Computed values

formula; system; theory; remark; 1D anharmonic fundamental frequency along this mode [cm⁻¹]; first overtone ν_02 (anharmonic) [cm⁻¹]; anharmonic fundamental frequency with H replaced by D [cm⁻¹]; anharmonicity-corrected H/D isotopic wavenumber ratio; relative anharmonic shift from the harmonic wavenumber [%]
ZnTe; P_Te-H_i associate, charge 0, C3v symmetry, local vibrational mode: the highest of 7 found about its light atoms, mainly a stretch of P-H; r²SCAN; the defect has a further local mode, which wasn't calculated; 2142; 4210; 1554; 1.379; -4.0